Formula	Symmetry	Case	Theory	Remark	Defect formation energy at mid-gap [eV]
MgAl2S4	Pnma	S vacancy, site 8d at 0.16 0.5 0.24, in the growth that favours it most	r2SCAN with HSE06 band edges	further charges may be stable	1.21